Calculated properties

* 4H-SiC, titanium-beryllium pair (Ti_Si–Be_Si), 4H polytype, q = -1, S = 1/2, Si(h)–Si(k) pair, ≈C1 point group: PBEsol on HSE06 geometries N↑ − N↓ summed over all Be atoms 0.05 electrons, N↑ − N↓ summed over all C atoms 0.86 electrons, N↑ − N↓ summed over all Si atoms 0.07 electrons, N↑ − N↓ summed over all Ti atoms 0.02 electrons